- HF-mediated Ge–O cleavage of Ge(OH)3-OSiH3 in water (cluster model for the oxide of SiGe), 3 additional explicit water molecules, 1 M etchant, associative mechanism: ωB97M-V/SMD//B3LYP-D4 (remark: this method missed its lab check; the change with temperature is unreliable) Δ‡G at 80 °C (greatest increase from the reactants or any preceding local minimum) 46.2 kJ mol⁻¹, log₁₀(k_TST/s⁻¹) per bond (80 °C, [etchant] = 1 M) 6.0
- F⁻-induced Si–N bond scission in Si(OH)3-NH2 (a cluster representing silicon nitride) in water, 4 additional explicit water molecules, 1 M etchant, associative mechanism: ωB97M-V/SMD//B3LYP-D4 (remark: this method missed its lab check; the change with temperature is unreliable; ωB97M-V's Si-N barriers are far below those from measured etch rates) Δ‡G at 80 °C (greatest increase from the reactants or any preceding local minimum) 53.1 kJ mol⁻¹, log₁₀(k_TST/s⁻¹) per bond (80 °C, [etchant] = 1 M) 5.0
- the aqueous cleavage of the Si-O bond of Si(OSi(OH)3)2(OH)-OSi(OH)3 (a cluster model of SiO2) by HF, 3 further explicit waters, etchant at 1 mol/L, associative path: ωB97M-V/SMD//B3LYP-D4 (remark: this method missed its lab check; the change with temperature is unreliable) Δ‡G at 80 °C (greatest increase from the reactants or any preceding local minimum) 73.6 kJ mol⁻¹, log₁₀(k_TST/s⁻¹) per bond (80 °C, [etchant] = 1 M) 2.0
- aqueous cleavage of the Si-H bond of Si(OSiH3)3-H (a cluster model of silicon's native oxide) by water (helped by NH3), 3 additional explicit water molecules, 1 M etchant, associative mechanism: ωB97M-V/SMD//B3LYP-D4 (remark: this method missed its lab check; the change with temperature is unreliable) Δ‡G at 80 °C (greatest increase from the reactants or any preceding local minimum) 94.4 kJ mol⁻¹, log₁₀(k_TST/s⁻¹) per bond (80 °C, [etchant] = 1 M) -1.1
- aqueous cleavage of the Si-O bond of Si(CH3)3-OSi(OH)3 (a cluster model of a silylated oxide or low-k film) by two HF, explicit solvation by 3 extra waters, 1 molar etchant in preassociated form, direct channel, not via an adduct: ωB97M-V/SMD//B3LYP-D4 (remark: this method missed its lab check; the change with temperature is unreliable) Δ‡G at 80 °C (greatest increase from the reactants or any preceding local minimum) 102.2 kJ mol⁻¹, log10 k (Eyring, per bond, k in s⁻¹, 80 °C, 1 M preassociated etchant) -2.2
- aqueous cleavage of the Zn-O bond of Zn(OH)(H2O)2-OZn(OH)(H2O)2 (a cluster model of an oxide of In, Ga, Zn or Sn, such as IGZO or ITO) by two HF, 3 additional explicit water molecules, 1 M preassociated etchant, incoming ligand binds to the metal first: ωB97M-V/SMD//B3LYP-D4 (remark: this method missed its lab check; the change with temperature is unreliable; the metal has fewer neighbors than in many solids, so may react far more easily than its film; the metal may hold too few waters; ωB97M-V's barriers on metals are below measured ones; forms with a further bridge, which can be much lower, were left out) ΔG‡ at 80 °C (maximum rise in G from the reactants or any prior on- or off-path minimum) 34.1 kJ mol⁻¹, log10 k (Eyring, per bond, k in s⁻¹, 80 °C, 1 M preassociated etchant) 7.8
- Si–N bond cleavage in Si(CH2SiH3)(OH)2-NHSiH3 (a cluster model of SiCN) by F⁻ in aqueous solution, 3 additional explicit water molecules, 1 M etchant, associative mechanism: ωB97M-V/SMD//B3LYP-D4 (remark: this method missed its lab check; the change with temperature is unreliable; ωB97M-V's Si-N barriers are far below those from measured etch rates) Δ‡G at 80 °C (greatest increase from the reactants or any preceding local minimum) 93.9 kJ mol⁻¹, log₁₀(k_TST/s⁻¹) per bond (80 °C, [etchant] = 1 M) -1.0
- Si–O bond cleavage by aqueous HF2⁻ in the low-k organosilicate cluster model Si(OSiH3)(CH3)2-OSiH3, 3 additional explicit water molecules, 1 M etchant, associative mechanism: ωB97M-V/SMD//B3LYP-D4 (remark: this method missed its lab check; the change with temperature is unreliable) Δ‡G at 80 °C (greatest increase from the reactants or any preceding local minimum) 90.8 kJ mol⁻¹, log₁₀(k_TST/s⁻¹) per bond (80 °C, [etchant] = 1 M) -0.6